Calculations on MnCo5Ge3 (space group P63/mcm) with r2SCAN yield a Mn 3d PDOS per atom integrated over occupied states of 5.7, a Mn 3d-band center vs. EF (occupied states) of -2.67 eV, a Co 3d PDOS per atom integrated over occupied states of 8.0, a Co 3d-band center vs. EF (occupied states) of -2.03 eV, a Ge 4s PDOS per atom integrated over occupied states of 1.4 and a Ge 4s-band center vs. EF (occupied states) of -9.91 eV.
Calculations on AgAu4Sn (space group C2/m) with r2SCAN yield a CIELAB lightness L* of 89, a CIELAB a* (+ red, − green) of -2, a CIELAB b* of 7 and a CIELAB chroma C* of 7.
With r2SCAN, we obtain for Ag1 F8 Sr2 Zn1 (space group No. 2) an effective mass of electrons of 22.00 mₑ.
With r2SCAN, we obtain for Cu1 Ga4 Pd3 (space group No. 146) a Ga 4p PDOS per atom integrated over occupied states of 2.2 and a Ga 4p-band center vs. EF (occupied states) of -4.34 eV.